## delafossite AgTaN$_2$, +1% biaxial strain parallel to (11$\bar{2}$0)
PBE results
hole effective mass (harmonic mean over directions): 0.338 m₀
energy difference ΔE with respect to the unstrained lattice: 3.246 meV/atom
average in-plane stress (tensile positive): 3.890 GPa

## cubic Ba$_2$AlTaO$_6$ in Fm$\bar{3}$m
WC results
remark: doubtful
hole effective mass (harmonic mean over directions): 1.197 m₀

## Sn3S5Se in P3m1, -1% uniaxial strain along [11-20]
PBE+D3 results
hole effective mass (harmonic mean over directions): 0.557 m₀

## InGaSSe, sheet, +1% biaxial strain in its plane
PBEsol results
hole effective mass (harmonic mean over directions): 2.657 m₀
energy difference ΔE with respect to the unstrained lattice: 1.327 meV/atom
average in-plane stress σ$_{2D}$ (+ tensile, − compressive): 0.834 N/m

## Y2GeSiO7 in Cm, -0.75% uniaxial strain along [001]
vdW-DF-cx results
remark: doubtful
hole effective mass (harmonic mean over directions): 2.886 m₀

## rhombohedral InGa$_2$AlO$_6$ in R3, -0.5% uniaxial strain parallel to [1$\bar{1}$00]
r²SCAN results
remark: doubtful
hole effective mass (harmonic mean over directions): 1.744 m₀

## Al$_2$SeS, two-dimensional structure, at the lattice parameters of Ga$_2$SeS
LDA results
hole effective mass (harmonic mean over directions): 2.781 m₀

## hexagonal ScTlS$_2$ in P6$_3$/mmc, [0001], [1$\bar{1}$00] shear strain component = +5.4%
LDA results
hole effective mass (harmonic mean over directions): 0.292 m₀
energy difference ΔE with respect to the unstrained lattice: 6.512 meV/atom
σ$_{shear}$: 1.730 GPa